(2×1)-reconstructed Si0.5Ge0.5(100) surface with each dimer atom terminated by one hydrogen atom, etch step (*Ge)(*Si)SiF2 + HF(g) + H2O(g) → (*Ge)SiF3 + *SiH + H2O(g) (HF breaking the Si-Si back bond, with H2O as the proton's relay; once the site has reacted with 1 HF), reacting Si with initial Si–F 1.60, 1.61 Å, Si–Si 2.35 Å and Si–Ge 2.39 Å, 2.35 Å bond cleaved, 1.22 nm² supercell
functional: r2SCAN+rVV10
remark: one random arrangement of the alloy
Si-F distance at the transition state (a bond that the reaction forms): 1.63 Å
O-H distance at the transition state (a bond that the reaction forms): 0.99 Å
Si-H distance at the transition state (a bond that the reaction forms): 1.98 Å
F-H distance at the transition state (a bond that the reaction breaks): 2.75 Å
O-H distance at the transition state (a bond that the reaction breaks): 1.10 Å
Si-Si distance at the transition state (a bond that the reaction breaks): 2.91 Å